PtAlO2 (R-3m) | r2SCAN | DOS at E<sub>F</sub>: 0.12 per eV per atom
Ti2NbSb2 (Cmc21) | r2SCAN | DOS at E<sub>F</sub>: 0.79 per eV per atom